{"compound": "Ta4Nb2V", "space_group": "Cmmm", "method": "HSE06", "bulk modulus [GPa]": 201}
{"compound": "RbNaS", "space_group": "P-6m2", "method": "PBEsol", "bulk modulus [GPa]": 21}
{"compound": "YRu2Zn2C", "space_group": "P4/mmm", "method": "SevenNet-0 (machine-learned potential)", "bulk modulus [GPa]": 146}
{"compound": "Rh2CuGa", "space_group": "Fm-3m", "method": "r2SCAN", "bulk modulus [GPa]": 214}
{"compound": "BaLa", "space_group": "P-6m2", "method": "PBEsol", "bulk modulus [GPa]": 16}
{"compound": "Sc2TaTi3Fe6", "space_group": "I4mm", "method": "PBEsol", "bulk modulus [GPa]": 186}
{"compound": "TaNbNi", "space_group": "Ima2", "method": "SevenNet-0 (machine-learned potential)", "bulk modulus [GPa]": 210}
{"compound": "Mg3Sr", "space_group": "Fm-3m", "method": "r2SCAN", "bulk modulus [GPa]": 29}
{"compound": "Sn2NbTe6", "space_group": "C2/m", "method": "rVV10", "bulk modulus [GPa]": 35}
{"compound": "Ca2Ir3As", "space_group": "R-3m", "method": "PBEsol", "bulk modulus [GPa]": 158}
{"compound": "SrZrAu2", "space_group": "P4/mmm", "method": "PET-OMat-S (machine-learned potential)", "bulk modulus [GPa]": 64}
{"compound": "Zr4GaN3", "space_group": "Pm-3m", "method": "HSE06", "bulk modulus [GPa]": 199}
{"compound": "La2Al2SeS3", "space_group": "Pm", "method": "HISS", "bulk modulus [GPa]": 52}
{"compound": "Ca3Al", "space_group": "Pm-3m", "method": "PBEsol", "bulk modulus [GPa]": 27}
{"compound": "Ba2TiGeO6", "space_group": "Fm-3m", "method": "LDA", "bulk modulus [GPa]": 195}
{"compound": "MnNiIrSn", "space_group": "Pmmm", "method": "PBEsol", "bulk modulus [GPa]": 191}
{"compound": "InAl5P6", "space_group": "C222", "method": "GFN1-xTB (tight binding)", "bulk modulus [GPa]": 70}
{"compound": "BeZn4Se4Te", "space_group": "Cm", "method": "PET-OMAD-S (machine-learned potential)", "bulk modulus [GPa]": 61}
{"compound": "CaMg5P4", "space_group": "P-3m1", "method": "HSE06", "bulk modulus [GPa]": 63}
{"compound": "LaYCo", "space_group": "Immm", "method": "PBEsol", "bulk modulus [GPa]": 47}
{"compound": "LaAgZnAl2", "space_group": "I-4m2", "method": "HSE06", "bulk modulus [GPa]": 75}
{"compound": "InPbSb", "space_group": "P63mc", "method": "HSE06", "bulk modulus [GPa]": 22}
{"compound": "ZnCuSi", "space_group": "F-43m", "method": "SevenNet-l3i5 (machine-learned potential)", "bulk modulus [GPa]": 87}
{"compound": "Sr2CaSbBrCl2", "space_group": "P4/mmm", "method": "PET-OMAD-S (machine-learned potential)", "bulk modulus [GPa]": 31}
{"compound": "Hg3ZnS2Se2", "space_group": "Cmm2", "method": "PET-OMAD-S (machine-learned potential)", "bulk modulus [GPa]": 57}
{"compound": "AgZnIn", "space_group": "F-43m", "method": "PBEsol", "bulk modulus [GPa]": 69}
{"compound": "Sc6Ga2N", "space_group": "Fm-3m", "method": "PET-OMAD-S (machine-learned potential)", "bulk modulus [GPa]": 80}
{"compound": "Cs2RbTlF4", "space_group": "P2/m", "method": "HSE12s", "bulk modulus [GPa]": 27}
{"compound": "CaZrO3", "space_group": "R-3", "method": "PET-OMat-S (machine-learned potential)", "bulk modulus [GPa]": 125, "measured": "CaZrO3 (Pnma): bulk modulus 154 GPa"}
{"compound": "Zr2S", "space_group": "P63/mmc", "method": "PBEsol", "bulk modulus [GPa]": 129}
{"compound": "In5As3S3", "space_group": "Pmm2", "method": "PBEsol", "bulk modulus [GPa]": 32}
{"compound": "BaCaIrGa", "space_group": "R3m", "method": "PBEsol", "bulk modulus [GPa]": 26}